N12 gives BaSr₂Au₆ (10-10) (space group P6/mmm) (7.1 Å slab) a WF of 3.2 eV. optB88-vdW predicts that BaRh₂In (10-10) (space group P6₃/mmc) (12.0 Å slab) has a WF of 2.7 eV. DFT-PBEsol gives Zr₂Ru₃PdSi₃ (010) (space group Amm2) (16.3 Å slab) a WF of 3.8 eV. v2-sregTM gives a (100) thin film of Sc₂Zn₂Sn (~10 Å thick, indexed on the ordered crystal's axes) a WF of 3.6 eV. DFT-r2SCAN gives the (11-20) surface of TiCo2Al2 (space group R3m) (5.5 Å film) (remark: doubtful) a WF of 3.8 eV. HSE03 gives the (110) surface of CoNi2Sn4 (space group C2/m) (3.8 Å film) a WF of 4.5 eV. DFT-HSE06 gives the (100) surface of Ba2Cu3O5 (space group Cmmm) (7.9 Å film) a WF of 4.4 eV. DFT-r2SCAN predicts that MoRu₂Ni₂ (110) (space group I4mm) (3.7 Å slab) has a WF of 4.7 eV. DFT-HSE06 gives CuGe₂P₃ (010) (space group Imm2) (11.3 Å slab) a WF of 4.9 eV. DFT-PBEsol predicts that CoCu₃In₆ (11-20) (space group P3m1) (6.7 Å slab) has a WF of 4.4 eV. HSE12s+SOC predicts that a (100) thin film of BaPdInSn₂ (~10 Å thick, indexed on the ordered crystal's axes) has a WF of 3.6 eV. HSE12 predicts that the (100) surface of YPd3Au4 (space group I4/mmm) (4.1 Å film) has a WF of 4.5 eV. DFT-HSE06 predicts that NbPd (100) (space group C2/m) (4.5 Å slab) has a WF of 4.2 eV. WC gives a (110) thin film of TiTaWAl (≈12 Å thick, Al → Ga substitution at the outermost Al sites) a WF of 4.6 eV. HISS gives ordered Mg₀.₈Zn₀.₂In (101) (space group P4/mmm) (6.3 Å slab) a WF of 4.0 eV. DFT-HSE06 gives SrMnSb₂ (100) (space group P4/nmm) (8.7 Å slab) (remark: not the ground state; doubtful) a WF of 3.7 eV.